Q: What does DFT-PBE give for IrNi3Si4 in Pm?
A: The average Ir-site bond length (6 nearest neighbors) is 2.434 Å.

Task: estimate the DFT-PBE result for MoIrSe2Te2 in P2/m, no. 10.
Answer: average Ir-site bond length (6 nearest neighbors) 2.621 Å

Task: estimate the DFT-PBE result for Ir2NbMoO8 in Pm, no. 6.
Answer: average Ir-site bond length (6 nearest neighbors) 2.024 Å

Q: What does DFT-PBEsol give for RuPdIr2Ge4 in Pm?
A: The average Ir-site bond length (6 nearest neighbors) is 2.525 Å.

Task: estimate the DFT-PBEsol result for VIr2NbO8 in Pm, no. 6.
Answer: average Ir-site bond length (6 nearest neighbors) 1.985 Å